Simulation summary

Crystal	Symmetry	Theory	Bulk elastic modulus [GPa]
trigonal Sr2LaTe3	#164	PET-MAD-S 1.6 (machine-learned potential)	38